{"formula": "tetragonal CdIn", "sg": "I4_1md", "xc": "r2SCAN meta-GGA", "formation energy [eV/atom]": 0.0}
{"formula": "orthorhombic V7WO16", "sg": "Fmmm", "xc": "r2SCAN meta-GGA", "formation energy [eV/atom]": -2.6}
{"formula": "CaTi4O8", "sg": "P-1", "xc": "r²SCAN+U", "formation energy [eV/atom]": -3.2}
{"formula": "Li11Ni5Ge4O17F3", "sg": "P-1", "xc": "r2SCAN meta-GGA", "formation energy [eV/atom]": -2.0}